{"compound": "oxygen vacancy with incorporated chlorine near the interface between amorphous HfO2 and the amorphous In2O3 beneath it", "system": "z = 6.5 Å into amorphous In2O3, with z = 0 at interface 1", "method": "HSE06", "remark": "one site in one model; not checked against measurements", "binding energy with respect to atomic Cl (positive = exothermic binding), q = +1 → +1 [eV]": 3.83}
{"compound": "Ge", "system": "vacancy neighboring interstitial H, total magnetic moment 1 μB for q = 0 and 0 μB for q = -1", "method": "HSE06", "remark": "the spin is unsure", "(0/−) thermodynamic transition level above the valence band edge [eV]": 0.17, "(0/−) thermodynamic transition level below the conduction band edge [eV]": 0.62}
{"compound": "5L WSe2 (AbA BaB AcA CbC BcB)", "system": "sites labeled bottom to top, uppercase for anions and lowercase for cations", "method": "optB86b-vdW", "remark": "not checked against measurements", "perpendicular separation of neighbouring atomic planes across the gap between layers 1 and 2 from the bottom [Å]": 3.188, "perpendicular separation of neighbouring atomic planes across the gap between layers 2 and 3 from the bottom [Å]": 3.199, "perpendicular separation of neighbouring atomic planes across the gap between layers 3 and 4 from the bottom [Å]": 3.198, "perpendicular separation of neighbouring atomic planes across the gap between layers 4 and 5 from the bottom [Å]": 3.187}
{"compound": "magnesium oxide MgO", "system": "interstitial Ni", "method": "HSE06", "remark": "a lower state may be missing; less sure for a partly filled d or f shell; a charge may not be stable; the carriers may be the host's own; the host's gap may be too narrow; this method missed its lab check", "(3+/2+) thermodynamic transition level above the valence band edge [eV]": 0.05, "(3+/2+) thermodynamic transition level below the conduction band edge [eV]": 6.49}
{"compound": "wurtzite ZnO with Si on 4.17% of the cation sites and compensating vacancies on 4.17% of the cation sites", "system": "stress-free, one quasi-random Zn44Si2O48 cell", "method": "HSE06", "remark": "this method missed its lab check", "theoretical bandgap (counting any defect levels) [eV]": 2.39}
{"compound": "aqueous half-reaction [Co(NH3)(H2O)5]³⁺ + e⁻ ⇌ [Co(NH3)(H2O)5]²⁺", "method": "r2SCAN-D4/SMD//B3LYP-D4 with no outer waters and a literature proton hydration energy", "remark": "the same calculation in ωB97M-V/SMD missed its lab check; the method's mean absolute error on like measurements is 0.26 V", "standard electrode potential vs SHE [V]": 1.66}
{"compound": "InGaZnO4 (amorphous, low density, 4.75 g/cm³)", "system": "O atom (bonded to 1 In, 1 Ga and 1 Zn at 1.85 to 2.07 Å), no defects, quench #4", "method": "r2SCAN", "remark": "such values missed their lab check; a learned potential made the glass", "electric quadrupole coupling constant C_Q of the O-17 nucleus [MHz]": 3.80, "electric field gradient asymmetry parameter": 0.72}
{"compound": "gas-phase dissociative ionization e⁻ + EtSH → CH2CH2SH⁺ (rearranged) + H + 2 e⁻", "system": "parent molecule: ethanethiol", "method": "PBE0-D3(BJ)//ωB97X-D3(BJ)", "remark": "not checked against measurements", "0 K thermochemical threshold energy [eV]": 10.80}
{"compound": "monoclinic ZrO2", "space_group": "P21/c", "system": "Al on Zr's site next to a vacancy of O, charge +1, on the O site with 3 Zr at 2.05 to 2.16 Å, atom: Al with 5 O at 1.82 to 2.02 Å, part of the defect", "method": "HSE06 ΔSCF on r2SCAN geometries", "remark": "such values missed their lab check, which had only other elements", "Al 2p binding energy minus that of aluminum substituting for zirconium in charge state -1 [eV]": 0.36}
{"compound": "clean Si(001)-2×1", "system": "reaction SiH2Cl2(g) → SiHCl2* + H* (dissociative adsorption) at neighbouring atoms of two dimers in one row (bare Ge and bare Ge), 2.36 nm² cell", "method": "HSE06-D3(BJ)//r2SCAN+rVV10", "remark": "not checked against measurements; a state with two lone dangling bonds may have a lower, spin-polarized form", "energy of the product relative to the separated reactants [eV]": -1.77}
{"compound": "gas-phase dissociative ionization e⁻ + Ru(C2Me2)(CO)4 → Ru(C2Me2)(CO)3⁺ + CO + 2 e⁻", "system": "C2Me2: 2-butyne", "method": "B2GP-PLYP-D3(BJ)//ωB97X-D3(BJ)", "remark": "not checked against measurements", "0 K thermochemical threshold energy [eV]": 8.58}
{"compound": "gaseous Sn(OH)3", "system": "name: trihydroxotin", "method": "binary-encounter-Bethe (BEB) theory on Hartree-Fock orbitals with an ωB97M-V threshold", "remark": "not checked against measurements", "total ionisation cross section σ_ion for 10 eV electrons [Å²]": 0.0753, "total ionisation cross section σ_ion for 12 eV electrons [Å²]": 0.248, "total ionisation cross section σ_ion for 15 eV electrons [Å²]": 0.760, "total ionisation cross section σ_ion for 20 eV electrons [Å²]": 2.40, "total ionisation cross section σ_ion for 30 eV electrons [Å²]": 5.10, "total ionisation cross section σ_ion for 50 eV electrons [Å²]": 7.56}